DFT results

When Be/Ge co-substituted wurtzite GaN with cation-site fractions of 4.17% Be and 4.17% Ge (fully relaxed Ga44Be2Ge2N48 supercell, one special quasi-random structure) is calculated with HSE (remark: this method missed its lab check), the computed Eg (counting any defect levels) is 3.21 eV.

We ran HSE06 on r2SCAN+rVV10 geometries on Ga+Gd co-substituted rocksalt AlN (cation-site fractions: 8.33% Ga, 8.33% Gd) (fully relaxed Al40Ga4Gd4N48 supercell, one special quasi-random structure) (remark: this method missed its lab check; 4f levels left out) and found that its computed Eg (counting any defect levels) is 3.96 eV.

When wurtzite GaN with Sr on 12.5% of the cation sites and Hf on 12.5% of the cation sites (stress-free, one quasi-random Ga36Sr6Hf6N48 cell, uniform polarization reversal through the layered hexagonal structure) is calculated with HSE06 on r2SCAN+rVV10 geometries, the computed Eg (at the transition state) is 2.04 eV.

When a bilayer of ZrSSe (Se-Zr-S from the bottom) on ZrSSe (S-Zr-Se from the bottom) in AbC BcA stacking (anion positions in capital letters, lowest atomic plane first) is calculated with HSE06 on r2SCAN+rVV10 geometries (remark: not checked against measurements), the computed Eg is 1.36 eV.

When Nb,N-codoped t-ZrO2 (P42/nmc) with 6.25% Nb on the cation sublattice and 3.12% N on the anion sublattice (fully relaxed Zr30Nb2O62N2 supercell, one special quasi-random structure) is calculated with HSE06 on r2SCAN+rVV10 geometries (remark: not checked against measurements), the computed Eg (counting any defect levels) is 4.74 eV.

When rock salt AlN with Be on 18.8% of the cation sites and compensating vacancies on 6.25% of the N sites (stress-free, one quasi-random Al39Be9N45 cell) is calculated with LDA (remark: the same calculation in HSE06 missed its lab check), the computed Eg (counting any defect levels) is 2.17 eV.

When w-ZnS:Ca with Ca at 16.7% of cation sites (stress-free, one Zn40Ca8S48 SQS, most favourable unconstrained ferroelectric reversal path identified in a cell of 48 f.u.) is calculated with HSE06 on r2SCAN+rVV10 geometries, the computed Eg (at the transition state) is 3.24 eV.

We ran LDA on B1 MgO with 2 substitutional Zn on the Mg sublattice per 16-formula-unit supercell (one quasi-random cell, stress-free, space group Fmmm) (remark: not checked against measurements) and found that its computed Eg is 4.20 eV.

When Hf0.5Zr0.5O2:Sr (Pca2₁, 3.12% cation-site substitution, 1.56% of O sites vacant for charge balance) ((111) epitaxial film, -1% biaxial strain, alloy modeled by one Zr16Hf15SrO63 SQS) is calculated with HSE06 on r2SCAN+rVV10 geometries (remark: not checked against measurements), the computed Eg (counting any defect levels) is 5.18 eV.

When HfO2 (polar orthorhombic, No. 29) doped with Y and P on 3.12% and 3.12% of the cation sites respectively (zero stress, single Hf30YPO64 SQS cell, homogeneous polarization switching with polar and spacer layers interchanged) is calculated with HSE06 on r2SCAN+rVV10 geometries (remark: another path to the same state is lower), the computed Eg (at the transition state) is 5.92 eV.

We ran GGA-PBEsol on Y,H-codoped t-ZrO2 (P42/nmc) with 3.12% Y on the cation sublattice and 1.56% H on the anion sublattice (fully relaxed Zr31YO63H supercell, one special quasi-random structure) (remark: not checked against measurements) and found that its computed Eg (counting any defect levels) is 3.85 eV.

We ran HSE06 on r2SCAN+rVV10 geometries on tetragonal (P42/nmc) Hf0.5Zr0.5O2 with Ba on 6.25% of the cation sites and compensating vacancies on 3.12% of the O sites (clamped to the polar phase's (111) plane at +2% biaxial strain, in its own lowest orientation, one quasi-random Hf15Zr15Ba2O62 cell) (remark: not checked against measurements; the tetragonal cell is distorted, and is tetragonal only on average) and found that its computed Eg (counting any defect levels) is 5.31 eV.

When polar orthorhombic (Pca21) ZrO2 with Ca on 6.25% of the cation sites and Mo on 6.25% of the cation sites (stress-free, one quasi-random Zr28Ca2Mo2O64 cell) is calculated with GGA-PBEsol (remark: not checked against measurements), the computed Eg (counting any defect levels) is 1.97 eV.

When a rutile TiO2 supercell (16 formula units) with 2 In and 1 W substituting for Ti atoms (stress-free P1 structure, lowest-energy arrangement identified) is calculated with LDA (remark: not checked against measurements; the rutile cell can't hold a distortion that may lower it), the computed Eg is 1.81 eV.

We ran HSE06 on r2SCAN+rVV10 geometries on HfO2:Be (Pca2₁, 3.12% cation-site substitution, 1.56% of O sites vacant for charge balance) ((111) epitaxial film, -2% biaxial strain, alloy modeled by one Hf31BeO63 SQS) (remark: not checked against measurements) and found that its computed Eg (counting any defect levels) is 5.33 eV.

We ran LDA on AbC AcB-stacked ZrSSe on SnSe2, with ZrSSe ordered S-Zr-Se from the bottom (stacking listed bottom to top, anions in uppercase, layers strained to a common in-plane lattice constant) (remark: not checked against measurements) and found that its computed Eg is 0.51 eV.

When polar orthorhombic (Pca21) HfO2 with Y on 12.5% of the cation sites and compensating vacancies on 3.12% of the O sites (clamped to the polar phase's (001) plane at -2% biaxial strain, in its own lowest orientation, one quasi-random Hf28Y4O62 cell) is calculated with LDA (remark: not checked against measurements), the computed Eg (counting any defect levels) is 3.82 eV.

When layered hexagonal phase of AlN with an antimony cation fraction of 4.17%, constrained to stay flat (fully relaxed Al46Sb2N48 supercell, one special quasi-random structure) is calculated with HSE06 on r2SCAN+rVV10 geometries (remark: this method missed its lab check), the computed Eg (counting any defect levels) is 2.32 eV.

When HfO2:In (Pca2₁, 6.25% cation-site substitution, 1.56% of O sites vacant for charge balance) (0% biaxial strain relative to the polar phase's (111) plane, lowest-energy orientation for this phase, one Hf30In2O63 SQS cell) is calculated with HSE06 on r2SCAN+rVV10 geometries (remark: not checked against measurements), the computed Eg (counting any defect levels) is 5.07 eV.

We ran HSE06 on r2SCAN+rVV10 geometries on ZrO2:Mg (Pca2₁, 6.25% cation-site substitution, 3.12% of O sites vacant for charge balance) (-2% biaxial strain relative to the polar phase's (001) plane, lowest-energy orientation for this phase, one Zr30Mg2O62 SQS cell) (remark: not checked against measurements) and found that its computed Eg (counting any defect levels) is 5.22 eV.

We ran HSE on Gd,F-codoped t-HfO2 (P42/nmc) with 12.5% Gd on the cation sublattice and 6.25% F on the anion sublattice (fully relaxed Hf28Gd4O60F4 supercell, one special quasi-random structure) (remark: not checked against measurements; the tetragonal cell is distorted, and is tetragonal only on average; 4f levels left out) and found that its computed Eg (counting any defect levels) is 6.17 eV.

We ran HSE06 on r2SCAN+rVV10 geometries on 2L Al2Te3 (α-In2Se3 type, fourfold sides inward, AcBbA BcCaB) (anion positions in capital letters, lowest atomic plane first) (remark: not checked against measurements) and found that its computed Eg is 1.34 eV.

We ran HSE06 on r2SCAN+rVV10 geometries on polar orthorhombic (Pca21) HfO2 with Y on 6.25% of the cation sites and compensating vacancies on 1.56% of the O sites ((001) film at +2% biaxial strain, one quasi-random Hf30Y2O63 cell, uniform polarization reversal with oxygen crossing the cation planes, through Pbcm) and found that its computed Eg (at the transition state) is 4.68 eV.

When untwisted (0°) bilayer MgI2 in the AbC BcA registry (anion positions in capital letters, lowest atomic plane first) is calculated with HSE06 on r2SCAN+rVV10 geometries (remark: not checked against measurements), the computed Eg is 4.40 eV.